formula & space group & system & method & remark & result \\
\hline
α-Al$_{2}$O$_{3}$ & R$\bar{3}$c & Mg$_\text{Al}$ defect, lowest-energy configuration for each charge state & HSEsol & not checked against measurements & relaxation volume in charge state -1 with the Fermi level at the valence band maximum 4.4 Å^3; relaxation volume (charge state -1, electron reservoir at the CBM) -3.6 Å^3; strain derivative of the defect formation energy, dE_f/dε, for biaxial tension in the (001) plane, q = -1, E$_{F}$ at the VBM -208 meV/%; first derivative of the defect formation energy with respect to tensile strain, [100] uniaxial stress, q = -1, Fermi level pinned at the top of the valence band -73 meV/% \\
MgO & - & Pd$_\text{Mg}$ defect & r2SCAN with HSE06 band edges & such peaks were too low in GaN & PL band maximum ħω_max for radiative capture of a CBM electron in charge state +1 2.63 eV \\
gas-phase ion-pair formation e⁻ + MoCl4(OEt) → MoCl3(OEt)⁺ + Cl⁻ + e⁻ & - & - & B2GP-PLYP-D3(BJ)//ωB97X-D3(BJ) & not checked against measurements & reaction threshold energy from thermochemistry at 0 K 6.77 eV \\
the gas-phase reaction Ga(Me-amd)3 + H2O → Ga(OH)(Me-amd)2 + HMe-amd & - & Me-amd: N,N'-dimethylacetamidinato & ωB97M-V//PBE0-D3(BJ) & not checked against measurements; the saddle lies below the separated products; the reactants first form a complex; the barrier from the reactants' complex may be much higher & one-step enthalpic barrier at 298 K, measured from the isolated reactants -50.9 kJ/mol; single-step Gibbs energy of the transition state relative to separated reactants at 298 K and 1 bar 12 kJ/mol; single-step Gibbs energy of the transition state relative to separated reactants at 500 K and 1 bar 52 kJ/mol; single-step Gibbs energy of the transition state relative to separated reactants at 700 K and 1 bar 91 kJ/mol \\
W & Im$\bar{3}$m & uniaxial tension along [111] superimposed on a constant hydrostatic tensile stress of 2 GPa, other stress components relaxed, stress and strain relative to the hydrostatic state & r2SCAN & - & volume change at 1% tensile strain 0.4 %; volume change at 2.5% tensile strain 1.0 %; volume change at 5% tensile strain 2.0 %; volume change at 7.5% tensile strain 3.0 %; volume change at 10% tensile strain 4.0 %; volume change at 12.5% tensile strain 5.1 % \\
aqueous reaction with reactants Si(NH$_{2}$)$_{3}$(OSiH$_{3}$) and H$_{2}$O and products Si(OH)(NH$_{2}$)$_{3}$ and SiH$_{3}$(OH) & - & un-ionized molecules at 1 M in pure water, without explicit solvation & LC-ωPBE-D3(BJ)/SMD//B3LYP-D4 & checked against only a few measurements & G(products) − G(reactants) at 25 °C 8.8 kJ/mol \\
α-cristobalite SiO$_{2}$(101) surface with 4.9 single silanols/nm² & - & etch step (*O)3Sn(OH) + HF(g) → (*O)3SnF + H2O(g) (HF replacing OH; Sn in place of the reacting Si atom), 1.63 nm² supercell & HSE06-D3(BJ)//r2SCAN+rVV10 with a CCSD(T) cluster correction & r2SCAN+rVV10 missed its lab check on barriers; a higher saddle may lie on the way; the saddle covers only a later part of the step & activation energy E$_{a}$ referenced to the path's starting point 0.22 eV; E(TS) − E(separated reactants) -0.64 eV; overall activation barrier including desorption (largest uphill energy difference from any state to a later one) 0.78 eV \\
C14 TaCr$_{2}$ & - & geometry optimized at the r²SCAN level & r2SCAN with spin–orbit coupling + Boltzmann transport with a constant relaxation time & the same calculation in r2SCAN missed its lab check on Hall coefficients for a constant mean free path; the mean Hall coefficient's sign depends on the scattering that is assumed & ordinary low-field Hall coefficient R$_{H}$ for B ∥ a at 295 K (negative for electrons) 0.211 ×10⁻¹⁰ m³/C; ordinary part of the weak-field Hall coefficient at 295 K for H//c (R$_{H}$ < 0 if electron-like) 5.10 ×10⁻¹⁰ m³/C; ordinary R$_{H}$ at 295 K (low-field limit, directional average, negative if electron-like) 1.84 ×10⁻¹⁰ m³/C \\
solid Al(C12H22N3)(Me)2 (C12H22N3 has SMILES CN(C)Cc1ccc(CNC(C)(C)C)[n-]1) & - & P21/c molecular crystal with 4 formula units in the primitive unit cell & rev-vdW-DF2 & - & volumetric mass density 1.122 g/cm3; cell edge length parallel to the unique axis 11.022 angstrom \\
acetylacetone (enol) adsorbed on amorphous Si3N4 with 4.3 NH2 and 4.3 NH per nm² & - & molecularly adsorbed at 0.86 per nm² & rev-vdW-DF2//r2SCAN+rVV10 & not checked against measurements; one small patch, and a learned potential made the glass; the surface is metastable, as it has a lower form & ΔE$_{ads}$ (negative means binding) -0.63 eV \\
nitrogen-on-oxygen substitutional defect in InGaZnO$_{4}$ (amorphous, low density, 5.53 g/cm³) & - & E$_{F}$ at CBM, vs. ½N$_{2}$ and ½O$_{2}$, original O-site coordination: 1 Zn (1.96 Å) + 2 In (2.05, 2.07 Å) & HSE06 & a learned potential made the glass; not checked against measurements, and a related check on crystals missed; one site in one model & formation energy at charge -1 3.78 eV \\
monoclinic ZrO2 & P21/c & Cu on Zr's site & DD-RSH-CAM & the carriers may be the host's own; a charge may not be stable; a further charge may be stable; this method missed its lab check & highest stable charge state 3 e \\
a-Ta$_{2}$O$_{5}$ (4.7 OH/nm²) & - & reaction [C5H7O2]* + Hf(NMe2)4 → NMe2* + [C5H7O2]Hf(NMe2)3* (Hf(NMe2)4 = tetrakis(dimethylamido)hafnium) at a full inhibitor layer of acetylacetone (enol) (bound by Hacac + OH* → C5H7O2* + H2O; 3.1 per nm²), in-plane cell area 1.27 nm², pressure of the gas 10 Pa & transition-state theory on optB88-vdW//r2SCAN+rVV10 & not checked against measurements; a product has no bond to the surface, and might desorb; an unconfirmed saddle; one patch of a glass that a learned potential made; other bonds change too; the slab has a lower form; with estimated vibrations & log10 of the net rate per site in s⁻¹ at 150 °C, ignoring competing reactions -17.8; log10 of the net rate per site in s⁻¹ at 250 °C, ignoring competing reactions -15.7; log10 of the net rate per site in s⁻¹ at 350 °C, ignoring competing reactions -14.3 \\
the gas-phase dissociation CH2I → CHI + H & - & - & CCSD(T)//ωB97X-D3(BJ) & not checked against measurements; a ground state's spin is unsure; spin-contaminated & dissociation energy at 0 K 4.39 eV \\
gas-phase dissociative electron attachment e⁻ + TiCp(NMe2)3 → Ti(NMe2)3 + Cp⁻ & - & - & r2SCAN-D4//ωB97X-D3(BJ) & not checked against measurements & reaction threshold energy from thermochemistry at 0 K 1.67 eV \\
Mo$_{3}$Al & Pm$\bar{3}$n & Mo$_\text{Al}$ defect & RPBE + dilute-defect thermodynamics with r2SCAN vibrations & not checked against measurements & lg c$_{d}$ at thermal equilibrium, 400 °C, stoichiometric material, c$_{d}$ per lattice site -8.4; log10 of the equilibrium defect concentration per lattice site at 400 °C with 0.2 at.% excess Al -14.2; log10 of the equilibrium defect concentration per lattice site at 400 °C with 0.2 at.% excess Mo -2.7 \\
NiAl & Pm$\bar{3}$m & Pt diffusing by the vacancy mechanism, substitutional on the Al site, paired with V_Al & RPBE on r2SCAN geometries & not checked against measurements & solute–vacancy binding energy (positive = attractive) 0.36 eV \\
Lu$_{2}$Ni$_{2}$Al & Immm & r²SCAN geometry, a < b < c setting & r2SCAN & - & ballistic-limit conductance per cross-sectional area, current crossing the (111) plane 0.600 ×10¹⁵ S/m² \\
amorphous InZnO_x (In/Zn = 1/3) & - & O atom (bonded to 1 In and 3 Zn; 3.96 Å from the defect) at an O vacancy holding two H (charge 0; as two H on metals; the missing O was bonded to 3 In and 1 Zn; nearest metals In at 2.1 Å, Zn at 2.1 Å, In at 2.2 Å, In at 2.6 Å and Zn at 2.9 Å) & LAK on r2SCAN geometries & such values missed their lab check; a learned potential made the glass & ¹⁷O C_Q -2.31 MHz \\
gaseous ZrF4(OH2) & - & name: aquatetrafluorozirconium & B2GP-PLYP-D3(BJ)//ωB97X-D3(BJ) & not checked against measurements; DFT may falsely share the charge between the ion's pieces & adiabatic ionization energy (AIE) with the cation as a loose complex of fragments 11.82 eV \\
single Sn atom on S-deficient freestanding monolayer 1H-WS$_{2}$, one S atom removed from the top surface & - & - & HSE06+rVV10 on r2SCAN+rVV10 geometries & not checked against measurements; assumes that the spin changes freely & through-layer migration barrier for an atom landing on the upper face, relative to its landing site 8.16 eV; activation energy for passing through the sheet from below, starting from the landing site 6.00 eV \\
InAs & - & C$_\text{As}$ defect, [defect] = 1×10²⁰ cm⁻³, q = -1, ignoring scattering from mobile carriers & HSE06 (partly with r2SCAN force constants) + T-matrix and Boltzmann transport & the same calculation in r2SCAN missed its lab check on dopants that give free carriers; the defect's scattering is probably a little low & average phonon-defect scattering rate at 0.5 THz 0.033 ns⁻¹; average phonon-defect scattering rate at 1 THz 0.97 ns⁻¹; average phonon-defect scattering rate at 1.5 THz 16 ns⁻¹; average phonon-defect scattering rate at 2 THz 67 ns⁻¹ \\
Si$_{2}$Cl$_{6}$ on clean β-Ga$_{2}$O$_{3}$(010) & - & coverage 0.73 per nm², reacted: split into Si2Cl4 (on O) and 2 × Cl (on Ga), 2 Si-Cl bonds opened & ωB97M-V//r2SCAN+rVV10 & not checked against measurements; the surface is metastable, as it has a lower form; other products may be lower & adsorption energy of the reacted state relative to the gas-phase molecule (negative if exothermic) -5.53 eV \\
amorphous indium gallium zinc oxide with an atomic ratio of In:Ga:Zn = 2:1:1 & - & O atom (bonded to 3 In and 1 Ga; 2.52 Å from the defect) at an O vacancy (charge +2; the missing O was bonded to 3 In and 1 Zn; nearest metals In at 2.2 Å, In at 2.2 Å, In at 2.4 Å, Zn at 2.9 Å and In at 3.6 Å) & LAK on r2SCAN geometries & such values missed their lab check; a learned potential made the glass; includes a lasting rearrangement of the glass & ¹⁷O C_Q -2.52 MHz \\
SiCl$_{4}$* → SiCl$_{3}$* + Cl* on Rh(111) & - & - & harmonic transition-state theory on RPBE//rev-vdW-DF2 & the saddle is mainly another motion than the bond's breaking; the reactant is unbound in this method, so this means little & log10 of the forward rate coefficient in s⁻¹ at 200 °C 5.3; log10 of the forward rate coefficient in s⁻¹ at 300 °C 6.5; log10 of the forward rate coefficient in s⁻¹ at 400 °C 7.3 \\
the reaction Ti(C6H6)* → Ti* + C6H6* on Si-terminated C54-TiSi2(111) & - & - & RPBE//rev-vdW-DF2 & this method puts whole depositions too far uphill & ΔE of reaction with adsorbates at infinite separation 1.14 eV \\
bare NiSi(010), in the setting Pnma, whose b is the shortest axis & - & surface Si atom (bonded to 4 Ni and Si, and to C of the adsorbate; 0.1 Å above the adsorbate-free surface's top heavy atom) beside reacted CF3COOH (split into OH (on Si) and C2F3O (on Ni and Si)), coverage 0.89 per nm² & RPBE ΔSCF on r2SCAN+rVV10 geometries & its lab check passed, but had no case like this; the thin slab distorts; the surface is metastable, as it has a lower form; other products may be lower & Si 2p3/2 core-level binding energy relative to E$_{F}$ (calibrated against one experimental peak) 99.20 eV; Si 2p3/2 core-level shift with respect to the substrate line -0.48 eV \\
(100) silicon substrate, originally bare with buckled dimers in a p(2×2) pattern, that has taken up 5.1 × 10¹⁴ H atoms cm⁻² & - & recoil ejection of SiH from the surface, surface-normal impulse toward the vacuum on all of SiH, linked to the slab by 3 Si–Si bonds, its Si located 1.39 Å below the uppermost atom, 1.18 nm² cell at 0 K & r2SCAN & Bader's method divides the host's own bonds unreliably & pre-kick Bader charge of the kicked Si 0.71 e; average Bader charge on the bonded Si neighbours prior to recoil 0.18 e \\
t-phase HfO$_{2}$ (P42/nmc) doped with 3.12% V (cation-site basis) and 1.56% N (anion-site basis) & - & fully relaxed Hf$_{31}$VO$_{63}$N supercell, one special quasi-random structure & PBEsol & the same calculation in r2SCAN+rVV10 missed its lab check; the tetragonal cell is distorted, and is tetragonal only on average & mean static dielectric constant at fixed strain 29.5; lowest principal clamped static permittivity ε^S 19.3; median principal value of the static relative permittivity tensor, constant strain 32.3; highest principal static k value at fixed strain 37.0 \\
sinoite (Si$_{2}$N$_{2}$O) & - & diffusion of interstitial In, path: the lowest for long-range travel along one line, charge +1 & PBEsol & not checked against measurements & lowest principal component of the activation elastic dipole tensor, transition state minus the orientation average of the ground state (positive if the crystal expands) -4.4 eV; ΔP$_{2}$ (ΔP$_{1}$ ≤ ΔP$_{2}$ ≤ ΔP$_{3}$), principal values of the saddle-point elastic dipole minus the orientation-averaged ground-state dipole, positive = expansive 0.1 eV; largest eigenvalue of ΔP$_{ij}$ = P$_{ij}$(saddle) − ⟨P$_{ij}$(ground state)⟩ averaged over orientations (positive for lattice expansion) 7.7 eV \\
gas-phase dissociative ionization e⁻ + AlH2(NMe2) → AlH2 + NMe2⁺ + 2 e⁻ & - & - & PBE0-D3(BJ)//ωB97X-D3(BJ) & not checked against measurements; a ground state's spin is unsure; the ion is taken intact, though it has a lower isomer & reaction threshold energy from thermochemistry at 0 K 12.53 eV \\
interstitial oxygen in amorphous gallium zinc oxide (Ga:Zn = 1:2) & - & peroxide when q = 0, with d(O–Zn) = 1.92, 2.08 Å for one O, d(O–Ga) = 1.88 Å and d(O–Zn) = 2.03 Å for the other & HISS & a learned potential made the glass; not checked against measurements, and a related check on crystals missed; a single hole may be bound too weakly; one site in one model; includes a lasting rearrangement of the glass & (-1/-2) defect level below the bottom of the conduction band 1.90 eV; (-1/-2) defect level above the top of the valence band 1.55 eV \\